Task: estimate the LDA result for an atomically thin sheet of Bi2ZnTe4.
Answer: VBM depth below vacuum 5.08 eV

Task: estimate the PBEsol result for an atomically thin sheet of CdF2.
Answer: VBM depth below vacuum 8.69 eV

Q: What does PBEsol give for an atomically thin sheet of TiHf3S8 (-2% biaxial strain in its plane)?
A: The VBM depth below vacuum is 5.94 eV.

Task: estimate the r²SCAN result for a sheet of Ga6TeSe2S3 (-1.6% uniaxial strain along a shortest lattice vector) (remark: doubtful).
Answer: VBM depth below vacuum 6.15 eV

Q: What does PBEsol give for a sheet of NaBiCl4 (+1% biaxial strain in its plane)?
A: The VBM depth below vacuum is 7.48 eV.

Q: What does PBEsol give for an atomically thin sheet of Mo3WS8 (+3% uniaxial strain along a shortest lattice vector)?
A: The VBM depth below vacuum is 5.91 eV.

Task: estimate the PBE result for an atomically thin sheet of SnS2 (+2% uniaxial strain along a shortest lattice vector).
Answer: VBM depth below vacuum 6.85 eV

Task: estimate the WC result for an atomically thin sheet of Sn2HfS5Se (+1.2% biaxial strain in its plane) (remark: doubtful).
Answer: VBM depth below vacuum 6.19 eV

Q: What does r²SCAN give for an atomically thin sheet of CoCl2?
A: The VBM depth below vacuum is 6.91 eV.

Task: estimate the PBE result for an atomically thin sheet of CuLiBr2 (+1% uniaxial strain in its plane, at right angles to a shortest lattice vector, other dimensions held) (remark: doubtful: the reference from which the result counts may be unsound).
Answer: VBM depth below vacuum 5.46 eV

Task: estimate the PBE+D4 result for an atomically thin sheet of ZnCaCl4.
Answer: VBM depth below vacuum 8.11 eV

Task: estimate the PBE result for an atomically thin sheet of GaS (+1.5% uniaxial strain in its plane, at right angles to a shortest lattice vector).
Answer: VBM depth below vacuum 6.07 eV

Q: What does WC give for an atomically thin sheet of SnO (+1% uniaxial strain in its plane, at right angles to a shortest lattice vector)?
A: The VBM depth below vacuum is 5.46 eV.

Q: What does HSE06@PBE give for an atomically thin sheet of ZrS2?
A: The VBM depth below vacuum is 7.02 eV.

Q: What does HSE06@PBE give for a sheet of SnSSe?
A: The VBM depth below vacuum is 6.68 eV.

Q: What does PBE give for a sheet of GeS (-3% biaxial strain in its plane)?
A: The VBM depth below vacuum is 4.67 eV.

Q: What does PBE give for a sheet of HfS2?
A: The VBM depth below vacuum is 6.40 eV.

Task: estimate the PBEsol result for an atomically thin sheet of Mo3S5Te (remark: doubtful).
Answer: VBM depth below vacuum 5.29 eV

Q: What does PBEsol give for an atomically thin sheet of Sb2SSeTe (remark: doubtful)?
A: The VBM depth below vacuum is 5.84 eV.

Q: What does PBEsol give for an atomically thin sheet of MoS2 (+1.5% biaxial strain in its plane)?
A: The VBM depth below vacuum is 5.93 eV.

Q: What does PBE+rVV10L give for an atomically thin sheet of CdGeI6?
A: The VBM depth below vacuum is 6.04 eV.

Q: What does r²SCAN give for an atomically thin sheet of ZnO?
A: The VBM depth below vacuum is 4.84 eV.

Task: estimate the HSE06 result for an atomically thin sheet of GeCrTe3.
Answer: VBM depth below vacuum 5.20 eV

Task: estimate the PW91 result for an atomically thin sheet of Ge2BiSb3Te8 (+0.75% biaxial strain in its plane) (remark: doubtful).
Answer: VBM depth below vacuum 4.65 eV

Task: estimate the PBEsol result for an atomically thin sheet of TiHfS2Se2 (+0.8% biaxial strain in its plane).
Answer: VBM depth below vacuum 5.67 eV

Q: What does SCAN give for an atomically thin sheet of SnSiS2Se2 (remark: doubtful)?
A: The VBM depth below vacuum is 5.92 eV.

Q: What does HSE03 give for a sheet of GaP?
A: The VBM depth below vacuum is 5.69 eV.

Q: What does r²SCAN give for an atomically thin sheet of CAsH6F (remark: doubtful)?
A: The VBM depth below vacuum is 6.87 eV.

Task: estimate the r2SCAN+rVV10 result for an atomically thin sheet of VSeTe (+3% uniaxial strain along a shortest lattice vector, other dimensions held).
Answer: VBM depth below vacuum 5.67 eV

Q: What does PBEsol give for an atomically thin sheet of MoS3?
A: The VBM depth below vacuum is 6.10 eV.

Task: estimate the PBE result for an atomically thin sheet of YLaGeI2 (-1.5% biaxial strain in its plane) (remark: doubtful).
Answer: VBM depth below vacuum 4.78 eV

Q: What does PBE give for an atomically thin sheet of ReVS4?
A: The VBM depth below vacuum is 5.65 eV.